{"compound": "(101)-oriented tetragonal Sr₂SbCl surface", "space_group": "I4₁/amd, No. 141", "method": "r2SCAN meta-GGA", "surface energy [J m⁻²]": 0.4}
{"compound": "Y5In2O2", "space_group": "Imma", "system": "(011) surface", "method": "r2SCAN meta-GGA", "surface energy [J m⁻²]": 0.9}
{"compound": "(001)-oriented tetragonal MgPd₅Te surface", "space_group": "P4/mmm, No. 123", "method": "DFT (PBEsol)", "surface energy [J m⁻²]": 1.2}
{"compound": "Sc4PdZn3", "space_group": "P4/mmm", "system": "(001) surface", "method": "r2SCAN meta-GGA", "surface energy [J m⁻²]": 1.6}